Simulation summary

## Hf3O8Si (No. 215), on the lattice of Hf3TiO8
r2SCAN results
calculated lowest direct bandgap: 4.725 eV

## Ti2SiGe3 (C2221)
MACE-MPA-0 (machine-learned potential) results
total energy with respect to the C2-ordered phase: -6.800 meV atom⁻¹

## TiV2Si2C5 (R3m), on the lattice of TiMo2Si2C5
MS2 results
electronic density of states near the Fermi level (within about 0.2 eV): 0.364 states/eV per atom
spin polarization ratio near the Fermi energy: 37.17 %
highest spin magnetic moment among all atomic sites: 0.298 Bohr magnetons

## ordered Mo0.25W0.75S2 (No. 44), +1.6% biaxial strain in the (001) plane, other dimensions held
PBE+D3(BJ) results
remark: doubtful
electron effective mass: 0.61 mₑ